Task: estimate the GGA-PBEsol result for the (11-20) surface of YAlO3 (yttrium monoaluminate) (R-3c) (10.5 Å thick film).
Answer: average nearest-neighbor distance 1.930 angstrom, film thickness t from the outermost nuclear positions 9.758 angstrom and shortest interatomic distance 1.815 angstrom

Task: estimate the GGA-PBE result for IrRhO4 (Cmmm) (remark: doubtful).
Answer: average nearest-neighbor distance 1.972 angstrom

Q: What does GGA-PBEsol give for the (1 1 0) surface of ordered W0.5Mo0.5N (Pmm2) (9.1 Å thick film)?
A: The average nearest-neighbor distance is 2.092 angstrom, the film thickness t from the outermost nuclear positions is 7.851 angstrom and the shortest interatomic distance is 2.033 angstrom.

Task: estimate the LDA result for the (1 0 0) surface of B3N2P (Imm2) (8.3 Å thick film).
Answer: average nearest-neighbor distance 1.589 angstrom, film thickness t from the outermost nuclear positions 7.685 angstrom and shortest interatomic distance 1.454 angstrom

Q: What does GGA-PBEsol give for the (1 1 0) surface of CoPt2Ni (Pmmm) (8.6 Å thick film)?
A: The average nearest-neighbor distance is 2.557 angstrom, the film thickness t from the outermost nuclear positions is 6.444 angstrom and the shortest interatomic distance is 2.507 angstrom.

Q: What does GGA-PBEsol give for the (1 1 0) surface of gamma-TaNO (11.1 Å thick film)?
A: The average nearest-neighbor distance is 1.908 angstrom, the film thickness t from the outermost nuclear positions is 10.14 angstrom and the shortest interatomic distance is 1.847 angstrom.

Q: What does LDA give for the (0 1 0) surface of CdHgZnS3 (Imm2) (7.9 Å thick film)?
A: The average nearest-neighbor distance is 2.364 angstrom, the film thickness t from the outermost nuclear positions is 6.394 angstrom and the shortest interatomic distance is 2.253 angstrom.

Task: estimate the r²SCAN result for the (10-10) surface of hexagonal zinc(II) sulfide (13.1 Å thick film).
Answer: average nearest-neighbor distance 2.287 angstrom, film thickness t from the outermost nuclear positions 11.27 angstrom and shortest interatomic distance 2.203 angstrom

Q: What does GGA-PBEsol give for the (1 0 0) surface of Ba3LaAs2 (Immm) (4.7 Å thick film)?
A: The average nearest-neighbor distance is 3.086 angstrom, the film thickness t from the outermost nuclear positions is 3.344 angstrom and the shortest interatomic distance is 2.867 angstrom.

Task: estimate the GGA-PBE result for a (111) film of Fe3Pt (about 9 Å thick, with Mn for the outermost Fe).
Answer: average nearest-neighbor distance 2.626 angstrom, thickness between the outermost atoms 6.695 angstrom and minimum distance d_min from a substitution site to any atom in the rest of the slab 2.644 angstrom

Q: What does GGA-PBE give for the (11-20) surface of CdIn4As4S (R3m) (4.3 Å thick film)?
A: The average nearest-neighbor distance is 2.575 angstrom, the film thickness t from the outermost nuclear positions is 2.857 angstrom and the shortest interatomic distance is 2.479 angstrom.

Task: estimate the GGA-PBEsol result for the (1 1 0) surface of CdO (cadmium monoxide) (F-43m) (7.2 Å thick film).
Answer: average nearest-neighbor distance 2.118 angstrom and film thickness t from the outermost nuclear positions 5.428 angstrom

Task: estimate the GGA-PBE result for the (11-20) surface of HfGa (P-6m2) (10.9 Å film).
Answer: average nearest-neighbor distance 2.863 angstrom, film thickness t from the outermost nuclear positions 9.132 angstrom and shortest interatomic distance 2.793 angstrom

Q: What does GGA-PBE give for the (1 0 0) surface of PtAl2 (platinum dialuminide) (I4/mcm) (9.1 Å thick film)?
A: The average nearest-neighbor distance is 2.575 angstrom, the film thickness t from the outermost nuclear positions is 7.622 angstrom and the shortest interatomic distance is 2.548 angstrom.

Task: estimate the GGA-PBE result for the (0 1 0) surface of HfTaSi (Amm2) (5.3 Å thick film).
Answer: average nearest-neighbor distance 2.649 angstrom, film thickness t from the outermost nuclear positions 3.637 angstrom and shortest interatomic distance 2.521 angstrom

Task: estimate the GGA-PBE result for the (1 1 0) surface of ZrNbCN (P4/mmm) (4.6 Å thick film).
Answer: average nearest-neighbor distance 2.177 angstrom, film thickness t from the outermost nuclear positions 2.295 angstrom and shortest interatomic distance 2.101 angstrom

Task: estimate the GGA-PBEsol result for the (0 1 0) surface of Ge2N2O (Cmc2_1) (11.6 Å thick film).
Answer: average nearest-neighbor distance 1.777 angstrom, film thickness t from the outermost nuclear positions 10.23 angstrom and shortest interatomic distance 1.721 angstrom

Q: What does GGA-PBE give for the (001) surface of GaAl2 (I4/mmm) (11.7 Å film)?
A: The average nearest-neighbor distance is 2.886 angstrom, the film thickness t from the outermost nuclear positions is 10.24 angstrom and the shortest interatomic distance is 2.830 angstrom.

Q: What does GGA-PBEsol give for the (100) surface of tetragonal SrTiO3 (I4/mcm) (5.5 Å film)?
A: The average nearest-neighbor distance is 1.960 angstrom, the film thickness t from the outermost nuclear positions is 4.662 angstrom and the shortest interatomic distance is 1.772 angstrom.

Task: estimate the PBE+D3(BJ) result for a 2D slab of Ga3Te2Se (Cm) (2 monolayers).
Answer: average nearest-neighbor distance 2.525 angstrom, thickness between the outermost atoms 12.64 angstrom and mean interlayer spacing ⟨d⟩ 7.292 angstrom

Task: estimate the PBE+D3(BJ) result for a sheet of Zr3S4Se2 (C2/m) (1 layer).
Answer: average nearest-neighbor distance 2.580 angstrom, thickness between the outermost atoms 3.310 angstrom, lattice constant a 3.685 angstrom and unit-cell parameter b 19.11 angstrom

Task: estimate the GGA-PBEsol result for the (11-20) surface of SnSi4C3Ge2 (P3m1) (5.2 Å thick film).
Answer: average nearest-neighbor distance 1.980 angstrom, film thickness t from the outermost nuclear positions 4.793 angstrom and shortest interatomic distance 1.735 angstrom

Task: estimate the GGA-PBEsol result for the (1 0 0) surface of In2Al3P4As (Imm2) (4.0 Å thick film).
Answer: average nearest-neighbor distance 2.355 angstrom, film thickness t from the outermost nuclear positions 3.383 angstrom and shortest interatomic distance 2.296 angstrom

Task: estimate the GGA-PBEsol result for the (1 0 0) surface of VIr3 (I4/mmm) (9.5 Å thick film).
Answer: average nearest-neighbor distance 2.583 angstrom, film thickness t from the outermost nuclear positions 7.430 angstrom and shortest interatomic distance 2.543 angstrom

Q: What does PBE+D3(BJ) give for a 2D slab of black arsenic (2 monolayers)?
A: The average nearest-neighbor distance is 2.477 angstrom, the thickness between the outermost atoms is 7.823 angstrom and the mean interlayer spacing ⟨d⟩ is 5.398 angstrom.

Task: estimate the GGA-PBEsol result for the (1 0 0) surface of YSc2InN4 (I-4m2) (9.3 Å thick film).
Answer: average nearest-neighbor distance 2.211 angstrom, film thickness t from the outermost nuclear positions 7.140 angstrom and shortest interatomic distance 2.140 angstrom

Task: estimate the GGA-PBE result for the (10-10) surface of α-cobalt metal (13.0 Å thick film).
Answer: average nearest-neighbor distance 2.453 angstrom, film thickness t from the outermost nuclear positions 11.36 angstrom and shortest interatomic distance 2.425 angstrom

Q: What does r²SCAN give for the (1 1 0) surface of zincblende TlBi (14.5 Å thick film) (remark: doubtful: the cells may differ in a second way, such as a distortion that only some of them made, so their differences needn't come from the stated change)?
A: The average nearest-neighbor distance is 2.971 angstrom.

Task: estimate the GGA-PBEsol result for the (0 0 1) surface of B20 cobalt monogermanide (6.8 Å thick film).
Answer: average nearest-neighbor distance 2.335 angstrom, film thickness t from the outermost nuclear positions 5.438 angstrom and shortest interatomic distance 2.299 angstrom

Q: What does GGA-PBEsol give for the (10-10) surface of stage-1 LiC6 (11.2 Å thick film)?
A: The average nearest-neighbor distance is 1.512 angstrom, the film thickness t from the outermost nuclear positions is 9.832 angstrom and the shortest interatomic distance is 1.294 angstrom.

Q: What does GGA-PBE give for the (1 1 0) surface of ordered Ta0.5Nb0.5Ru (P4/mmm) (8.7 Å thick film)?
A: The average nearest-neighbor distance is 2.652 angstrom, the film thickness t from the outermost nuclear positions is 6.711 angstrom and the shortest interatomic distance is 2.576 angstrom.

Task: estimate the GGA-PBE result for the (0 1 0) surface of Mg2CdHgTe4 (Cm) (11.7 Å thick film).
Answer: average nearest-neighbor distance 2.798 angstrom, film thickness t from the outermost nuclear positions 9.830 angstrom and shortest interatomic distance 2.749 angstrom